Computed values

When a surface Rh atom (bonded to 9 Rh, and to Cl and Ti of the adsorbate; 0.1 Å above the adsorbate-free surface's top heavy atom; one of 2 alike) beside the adsorbed product of the step TiCl4 → TiCl3* + Cl* on clean Rh(111) (at a coverage of 1.01/nm²) is calculated with RPBE ΔSCF on r²SCAN+rVV10 geometries (remark: its lab check passed, but had no case like this; the product may have lower forms), the Rh 3d5/2 core-level binding energy (CLBE, Fermi-level reference, aligned to one measured peak) is 306.97 eV and the Rh 3d5/2 binding energy shift relative to the substrate peak is -0.25 eV.